Simulation summary

We ran r2SCAN on P2Ru3 (No. 164) and found that its worst-axis resistivity scaling figure of merit ρ0 × λ is 13.3 ×10⁻¹⁶ Ω m².
We ran r2SCAN on AgHfPt2 (No. 123) and found that its CIE 1976 lightness is 77, its CIE a* is -6, its CIELAB b* is 1 and its C* is 6.
When AgAuTi4 (No. 123) is calculated with r2SCAN, the dip position in the reflection spectrum is 570 nm and the reflectivity at the dip is 58 %.
We ran r2SCAN on AgCsH3Na (No. 11) and found that its effective electron mass in the b direction is 0.52 mₑ, its electron effective mass at 8° from the a axis is 0.55 mₑ and its electron effective mass at 8° from the normal to the ab plane is 0.73 mₑ.
We ran r2SCAN on Ba3In2GeSi (Imm2) and found that its density of states at the Fermi level is 0.37 per eV per atom.
When RhSnTe4 (No. 12) is calculated with r²SCAN+rVV10, the n(Rh 4d) per atom summed over filled states is 8.3, the DOS-weighted average of E − EF over occupied Rh 4d states is -2.65 eV, the n(Sn 5s) per atom summed over filled states is 1.5, the DOS-weighted average of E − EF over occupied Sn 5s states is -7.38 eV, the n(Sn 5p) per atom summed over filled states is 2.3 and the n(Te 5s) per atom summed over filled states is 1.8.
When AlBiC2Zr4 (No. 187) is calculated with r2SCAN, the spectral reflectance R(λ) at 450 nm is 39 %, the spectral reflectance R(λ) at 550 nm is 51 %, the spectral reflectance R(λ) at 633 nm is 52 % and the spectral reflectance R(λ) at 650 nm is 53 %.
When HgKSe3Y (No. 63) is calculated with r²SCAN+rVV10, the formation energy per atom is -1.4 eV per atom.
When PbS (Fm-3m) is measured, the band gap is 0.4 eV (298 K). When PbS (rocksalt, Fm-3m) is measured, the smallest direct gap is 0.41 eV (300 K, direct). We ran HSE06 on PbS (P63/mmc) and found that its calculated minimum direct band gap is 0.28 eV and its calculated fundamental gap including spin–orbit effects is 0.00 eV.
We ran r2SCAN on Sr2Pt3AuSi4 (P-4m2) and found that its strontium electric field gradient (Vzz) is 1.96 ×10²¹ V/m², its EFG asymmetry (Sr) is 0.41, its Sr quadrupolar coupling constant CQ (absolute value) is 14.4 MHz and its position of the highest-frequency peak in the strontium NQR spectrum is 2.37 MHz.
We ran r2SCAN on NiP2RhSr (No. 119) and found that its formation energy per atom is -0.9 eV per atom.
When NbTe8Ti4 (No. 12) is calculated with r²SCAN+rVV10 (remark: metallic, and in good metals electrons carry most of the heat), the bulk modulus divided by modulus of rigidity is 1.67, the vl is 3.81 km/s, the transverse sound velocity is 2.20 km/s, the average speed of sound is 2.44 km/s, the Debye temp. is 245 K and the minimum lattice thermal conductivity is 0.52 W m⁻¹ K⁻¹.
When AcCoNaO4 (No. 11) is calculated with r²SCAN+U, the Co spin moment magnitude (with SOC) is 2.95 Bohr magnetons and the O spin moment magnitude (with SOC) is 0.37 Bohr magnetons.
We ran r2SCAN on PtScSi3 (No. 65) and found that its imaginary dielectric function ε2 (interband only) at 0.5 eV is 48, its imaginary dielectric function ε2 (interband only) at 0.75 eV is 33, its imaginary dielectric function ε2 (interband only) at 1 eV is 27, its imaginary dielectric function ε2 (interband only) at 1.25 eV is 21, its imaginary dielectric function ε2 (interband only) at 1.5 eV is 16 and its imaginary dielectric function ε2 (interband only) at 2 eV is 18.
When Au2Sr4Zn (No. 166) is calculated with r2SCAN, the volume-specific absorption cross-section σ_abs/V of a small sphere in H₂O (400–700 nm) is 32 μm²/μm³ and the volume-specific absorption cross-section σ_abs/V of a small sphere in H₂O (700–1350 nm) is 10 μm²/μm³.
We ran r2SCAN on CuGa3Hf2 (No. 166) and found that its imaginary dielectric function ε2 (interband only) at 0.5 eV is 48, its imaginary dielectric function ε2 (interband only) at 0.75 eV is 51, its imaginary dielectric function ε2 (interband only) at 1 eV is 34, its imaginary dielectric function ε2 (interband only) at 1.25 eV is 20, its imaginary dielectric function ε2 (interband only) at 1.5 eV is 24 and its imaginary dielectric function ε2 (interband only) at 2 eV is 18.
When Rb2NaUSe4 (P2/m) is calculated with r²SCAN+rVV10, the net magnetization is 0.0 μB/atom.
We ran r2SCAN on Ba2LuCmO6 (No. 225) and found that its Cm 6d electron count per atom (filled states) is 1.5, its occupied Cm 6d band center relative to the Fermi level is -3.57 eV, its Cm 5f electron count per atom (filled states) is 6.8, its occupied Cm 5f band center relative to the Fermi level is -2.40 eV, its n(O 2p) per atom summed over filled states is 4.9 and its DOS-weighted average of E − EF over occupied O 2p states is -2.72 eV.
We ran r2SCAN on Mg8RhPd2 (Immm) and found that its distance between the nearest magnesium and palladium atoms is 2.75 Å and its distance between the nearest magnesium and rhodium atoms is 2.78 Å.
We ran r2SCAN on Nb5Ru (No. 123) and found that its average volume per atom is 17 Å3/atom.
When AlCuHf4N2 (No. 187) is calculated with r2SCAN, the Al quadrupolar coupling constant CQ (absolute value) is 16.1 MHz, the position of the highest-frequency peak in the aluminum NQR spectrum is 4.83 MHz, the nitrogen electric field gradient (Vzz) is -0.34 ×10²¹ V/m², the EFG asymmetry (N) is 0.00, the N quadrupolar coupling constant CQ (absolute value) is 0.168 MHz and the position of the highest-frequency peak in the nitrogen NQR spectrum is 0.126 MHz.
When Be17Nb2 (R-3m) is measured, the shear modulus is 143 GPa (hR19), the Young's modulus is 296.3 GPa (rhombohedral), the Poisson's ratio is 0.121 (hR19), the density is 3.23 g/cm³ (hR19) and the bulk modulus is 141 GPa (hR19). When Be17Nb2 (No. 166) is calculated with r2SCAN, the elastic shear modulus is 161 GPa, the modulus of elasticity is 352 GPa, the transverse contraction ratio is 0.09, the density is 3.35 g cm⁻³, the hydrostatic bulk modulus is 144 GPa and the universal anisotropy index A^U is 0.04.
When Cu3La2Pd2 (No. 12) is calculated with r2SCAN, the average volume per atom is 20 Å3/atom.
When Rb2Na(O2)4 (C2/m) is calculated with r2SCAN, the width of the energy range where the principal components of Re ε differ in sign is 0.17 eV and the mean imaginary part of the interband dielectric function from 800 to 2500 nm is 1.8.
When Hg2IrNa2O6 (No. 12) is calculated with r²SCAN shifted to the HSE06 gap, the real part of the refractive index at 589 nm with the electric field 18° off the b axis is 2.35, the index of refraction at 18° to the a-axis for a wavelength of 589 nm is 2.54 and the c-axis refractive index at 589 nm is 4.45.
When C10H5ClO3 (No. 2) is calculated with r²SCAN+rVV10, the electron effective mass at 6° from the a axis is 3.0 mₑ and the me* at 7° from the (010) plane normal is 14 mₑ.
We ran r2SCAN on B4TbV (No. 55) and found that its Tb 5d partial density of states at the Fermi level per eV per Tb atom is 0.18, its V 3d partial density of states at the Fermi level per eV per V atom is 0.62 and its B 2p partial density of states at the Fermi level per eV per B atom is 0.054.
When CoPRh (No. 216) is calculated with r2SCAN, the formation energy per atom is -0.6 eV per atom.
When Na3Cu(NO3)(P2O7)·3H2O (P21/m) is calculated with r2SCAN, the bulk modulus divided by modulus of rigidity is 1.84, the vl is 4.75 km/s, the transverse sound velocity is 2.66 km/s, the average speed of sound is 2.96 km/s, the Debye temp. is 400 K and the minimum lattice thermal conductivity is 1.1 W m⁻¹ K⁻¹.
We ran r2SCAN on KSr2RuO5 (Immm) and found that its m*_DOS (electrons) is 11 mₑ, its effective density of states in the conduction band at 300 K is 8.9e+20 cm⁻³, its gap to the next-higher conduction band in the same spin channel is 0.00 eV, its hole eff. mass is 6.7 mₑ, its mdh* is 11 mₑ and its effective density of states at the valence band edge at 300 K is 9.1e+20 cm⁻³.
When ordered Cs0.75K0.25S (No. 71) is calculated with r²SCAN+rVV10 shifted to the HSE06 gap, the RI at 589 nm (along a) is 1.82, the refractive index for 589 nm light polarised parallel to the b-axis is 2.04 and the c-axis refractive index at 589 nm is 1.82.
When Au7Cs4Sn2 (No. 166) is calculated with r2SCAN, the n(Sn 5p) per atom summed over filled states is 3.1 and the DOS-weighted average of E − EF over occupied Sn 5p states is -2.83 eV.